{"compound": "tetragonal AgNi₂Zr₂", "space_group": "P4/mbm, #127", "system": "Cu_Ni, substitution level 1/12", "method": "AM05", "electronic density of states near the Fermi level (within about 0.4 eV) [states/eV per atom]": 0.775}
{"compound": "hexagonal Ga₂PdHf₆", "space_group": "P-62m, #189", "system": "(10-10) slab, film thickness 20.2 Å", "method": "DFT-LDA", "remark": "doubtful: it includes the strain energy of another functional's geometry", "specific surface energy [J/m²]": 2.39}
{"compound": "trigonal Al₃Cu₂Co", "space_group": "P3m1, #156", "system": "(11-20) slab, film thickness 5.4 Å", "method": "PET-OMat-S (machine-learned potential)", "specific surface energy [J/m²]": 1.41}
{"compound": "cubic AlAuHf", "space_group": "F-43m, #216", "system": "Al_Au⁰, cell size N_atoms = 48", "method": "HSE06 hybrid DFT", "remark": "doubtful: the moment doesn't fit the electron count, so bands are partly filled on this k-mesh", "computed largest eigenvalue gap in the neighborhood of the Fermi level [eV]": 0.496, "computed energy gap between occupied and unoccupied states [eV]": 0.000, "total magnetic moment per cell [Bohr magnetons]": 1.25, "largest atomic spin magnetic moment [Bohr magnetons]": 0.086}
{"compound": "InAu3Sn3", "space_group": "R-3", "system": "(10-11) surface, 13.1 Å film", "method": "SCAN+rVV10", "remark": "doubtful: it includes the strain energy of another functional's geometry", "specific surface energy [J/m²]": 0.54}
{"compound": "tetragonal NiNbGe", "space_group": "I4/mmm, #139", "system": "(001) slab, film thickness 19.3 Å", "method": "HSEsol", "computed energy gap [eV]": 0.00}
{"compound": "trigonal HgAs₂", "space_group": "P-3m1, #164", "system": "(11-20) slab, film thickness 7.4 Å", "method": "r2SCAN meta-GGA", "E_vac − E_CBM [eV]": 3.92}
{"compound": "monoclinic Ga₂La₅", "space_group": "C2/c, #15", "method": "HSE06 hybrid DFT", "electronic density of states near the Fermi level (within about 0.4 eV) [states/eV per atom]": 0.875}